Simulation summary

trigonal ZnMg$_2$O$_3$ in P$\bar{3}$m1, ion: Mg, by: vacancy, directions: 1 by a search for hops corrected in HSE06 (with a learned potential, which alone relaxed some or all structures) -> E$_m$(V_Mg) along the lowest-barrier path (HSE06) 2.08 eV